Simulation summary

AlHfTe₃ (R-3, rhombohedral) was studied in DFT (r2SCAN), where its min ω_opt(Γ) equals 51 1/cm and its highest Γ-point phonon frequency without LO–TO splitting equals 412 1/cm.
Sr₂YSb₃Te₈ (C2/m, monoclinic) was studied in r²SCAN+rVV10, where its min ω_opt(Γ) equals 20 1/cm, its highest zone-centre phonon wavenumber with the longitudinal-optical (LO) correction equals 181 1/cm and its average frequency ω_avg of the polar lattice vibrations equals 35 1/cm.